{"compound": "gas-phase DI channel e⁻ + CrOCl4 → 2e⁻ + CrOCl3⁺ + Cl", "method": "CCSD(T)//ωB97X-D3(BJ)", "remark": "not checked against measurements; some of this molecule's thresholds have a large triples correction", "thermochemical threshold energy at 0 K [eV]": 10.18}
{"compound": "the reaction CH3CHC* → CH2CHC* + H* on Si/Ti-terminated C54-TiSi2(131) (axes a < b < c)", "method": "optB88-vdW//rev-vdW-DF2", "remark": "not checked against measurements", "reaction energy (each species adsorbed separately) [eV]": 0.11}
{"compound": "N on O's site near the interface of amorphous HfO2 on amorphous In3GaZn2O8", "system": "0.5 Å into the amorphous HfO2 from interface 1, at a site bonded to 2 Hf + 1 In + 1 Zn", "method": "hybrid DFT (HSE06)", "remark": "one site in one model; this method missed its lab check", "isotropic N-14 hyperfine coupling of the atom with the most spin (charge state 0) [MHz]": 19.0}
{"compound": "HfO2", "space_group": "Pca21", "system": "Ta on Hf's site next to interstitial H, charge -1, spin 1/2, about C1 symmetry, nucleus: O with 2 Hf at 2.05 to 2.11 Å, 1 Ta at 2.06 Å and 1 H at 2.28 Å, 2.06 Å from the atom with the most spin", "method": "r2SCAN on HSE06 geometries", "remark": "the electron may be partly the host's own; in a test radical the isotropic part was over 25% off the all-electron value", "isotropic ¹⁷O hyperfine coupling a [MHz]": -7.17, "axial ¹⁷O hyperfine coupling b (A∥ = a + 2b) [MHz]": -6.03}